Simulation summary

DFT-PBEsol predicts that orthorhombic TaZrSiGe (Pmm2, no. 25) (+0.5% biaxial strain in the (010) plane) has a density of states within about 0.2 eV of the Fermi energy of 0.436 states/eV per atom, a strain energy of 0.415 meV/atom and a mean in-plane normal stress in the tension-positive convention of 0.934 GPa. MACE-MPA-0 (machine-learned potential) predicts that orthorhombic NiFe<sub>4</sub> (Fmmm, no. 69) (+2% biaxial strain in the (001) plane) has a volume per atom of 12.1 Å³ per atom. PET-OMat-S (machine-learned potential) predicts that alpha-VSr<sub>2</sub>O<sub>4</sub> (-1.5% biaxial strain in the (110) plane) has a strain energy of 5.038 meV/atom and a mean in-plane normal stress in the tension-positive convention of -3.950 GPa. PBEsol+D3(BJ) predicts that cubic Sn<sub>3</sub>As<sub>4</sub> (P-43m, no. 215) has a computed minimum vertical band gap of 0.652 eV. DFT-PBEsol gives tetragonal Li<sub>3</sub>AgH<sub>8</sub>N<sub>4</sub> (I-4, no. 82) an electron effective mass of 0.52 m_e. DFT-PBE predicts that Heusler MnCo<sub>2</sub>Ti (Fm-3m, no. 225) has a ΔH<sub>f</sub> of -0.29 eV atom⁻¹. EAM (force field) predicts that TiTaMo6 (P4/mmm) has an elastic tensor component C<sub>44</sub> of 106.0 GPa, a ν (Hill average) of 0.303, a polycrystalline P-wave velocity of 5.992 km/s, an isotropic aggregate V<sub>S</sub> of 3.185 km/s and a Debye temperature from elastic wave velocities of 420.2 K. PET-OMat-S (machine-learned potential) predicts that monoclinic Ni<sub>5</sub>Co<sub>3</sub>Si<sub>3</sub>Ge (Pm, no. 6) has a compression modulus of 195 GPa.